When C10H14CuIS2 in No. 12 is calculated with HSE06, the computed band-gap energy is 3.2 eV. When Cs2LaAcO4 in No. 10 is calculated with r2SCAN, the distance to the convex hull is 8 meV atom⁻¹, the cohesive energy per atom is 5.28 eV/atom, the ρ is 6.55 g/cm3 and the SOC-corrected formation energy is -2.760 eV/atom.